r2SCAN gives a near-interface Ge2O≡Ge• center with added H in SiO2/Ge(001) (0.6 Å into the Ge from interface 1) (remark: one site in one model; a lower structure may be missing; not checked against measurements) an energy gained on binding H from an interstitial site 7.0 Å deep in the Ge (positive if bound), with E_F at the Ge valence-band maximum of 1.99 eV, an E_b (relative to H_i at 7.0 Å depth in Ge, E_F = E_V + E_g/2 of Ge, positive if bound) of 1.99 eV and a BE vs. interstitial H at depth 7.0 Å in Ge (E_F at Ge CB edge, positive = bound) of 1.84 eV.